## single Mo atom adsorbed on the Ru(0001) surface at 1/4 ML I coverage
r2SCAN+rVV10 results
remark: this method missed its lab check on metal adatoms; the slab's magnetism may be an artefact; the added element's arrangement is assumed
adatom adsorption energy E$_{ads}$ (gas-phase atom as zero, negative if bound): -4.616 eV

## single Zn atom adsorbed on Al(111)
r2SCAN+rVV10 results
remark: this method missed its lab check on metal adatoms
adatom adsorption energy E$_{ads}$ (gas-phase atom as zero, negative if bound): -0.955 eV